DFT results

Ba3Ge4 (Immm), at 3 GPa
functional: r²SCAN
unit-cell parameter a: 4.191 Å
cell parameter along the b axis: 4.962 Å
cell length c: 19.23 Å
volumetric mass density: 5.836 g cm⁻³
mean NN distance: 2.899 Å
shortest bond length from Ge to its first coordination sphere: 2.519 Å

MgZn4O5 (Immm), -1% biaxial strain in the (001) plane
functional: r²SCAN
unit-cell parameter a: 2.985 Å
cell parameter along the b axis: 4.218 Å
cell length c: 15.19 Å
volumetric mass density: 6.351 g cm⁻³
mean NN distance: 2.106 Å
shortest bond length from Zn to its first coordination sphere: 2.109 Å

CdMgSe2 (Amm2)
functional: HSE06
unit-cell parameter a: 4.433 Å
cell parameter along the b axis: 8.921 Å
cell length c: 11.80 Å
volumetric mass density: 4.196 g cm⁻³
mean NN distance: 2.596 Å
shortest bond length from Cd to its first coordination sphere: 2.642 Å

NbW2MoS8 (P3m1), -1.2% uniaxial strain along [1-100]
functional: r2SCAN+rVV10
unit-cell parameter a: 3.186 Å
cell length c: 24.80 Å
volumetric mass density: 6.147 g cm⁻³
mean NN distance: 2.412 Å
shortest bond length from S to its first coordination sphere: 2.401 Å
largest S–ligand distance in the first coordination shell: 2.447 Å

InSe (I4/mmm), -2% biaxial strain in the (110) plane
functional: r²SCAN
unit-cell parameter a: 4.155 Å
cell length c: 11.28 Å
volumetric mass density: 6.614 g cm⁻³
mean NN distance: 2.618 Å
shortest bond length from In to its first coordination sphere: 2.618 Å
largest In–ligand distance in the first coordination shell: 2.993 Å
experiment: unstrained InSe (phase not stated): density = 5.55 g/cm³

AlGaS4Sr (P4/nbm)
functional: HSE06
unit-cell parameter a: 7.491 Å
cell length c: 5.957 Å
volumetric mass density: 3.105 g cm⁻³
mean NN distance: 2.388 Å

IrLa6O12 (R-3)
functional: r²SCAN
unit-cell parameter a: 10.30 Å
cell length c: 9.924 Å
volumetric mass density: 6.650 g cm⁻³
mean NN distance: 2.197 Å
shortest bond length from La to its first coordination sphere: 2.330 Å
largest La–ligand distance in the first coordination shell: 2.746 Å

Al4AsAu3BaSr (Pmm2)
functional: r²SCAN
unit-cell parameter a: 4.585 Å
cell parameter along the b axis: 4.599 Å
cell length c: 10.45 Å
volumetric mass density: 7.526 g cm⁻³
mean NN distance: 2.779 Å

hexachlorobenzene (C6Cl6)
functional: HSE06+D3
unit-cell parameter a: 8.221 Å
cell parameter along the b axis: 3.942 Å
cell length c: 16.71 Å
volumetric mass density: 1.960 g cm⁻³
mean NN distance: 1.547 Å
β angle of the conventional unit cell: 117.0 deg

RbRuS2 (C2/c), at 1.5 GPa
functional: r²SCAN
unit-cell parameter a: 7.031 Å
cell parameter along the b axis: 11.23 Å
cell length c: 5.449 Å
volumetric mass density: 4.202 g cm⁻³
mean NN distance: 2.514 Å

V2MoO6 (P-31m), +3.6% biaxial strain in the (0001) plane
functional: r²SCAN
unit-cell parameter a: 5.036 Å
cell length c: 4.268 Å
volumetric mass density: 5.204 g cm⁻³
mean NN distance: 1.983 Å
shortest bond length from Mo to its first coordination sphere: 1.986 Å
largest Mo–ligand distance in the first coordination shell: 1.986 Å

AgGaS3Zn (Cm), ε_biax = -1% in the (001) plane
functional: HSE06
unit-cell parameter a: 12.86 Å
cell parameter along the b axis: 3.783 Å
cell length c: 5.730 Å
volumetric mass density: 4.486 g cm⁻³
mean NN distance: 2.317 Å
shortest bond length from Zn to its first coordination sphere: 2.301 Å